Computed values

According to PBE, Sr2TiRuO6 (I4/m) (remark: doubtful: the cell and its end members may not have kept one structure) has an energy relative to the composition-weighted average of SrRuO3 and SrTiO3 in their I4/mcm forms of -20.88 meV/atom.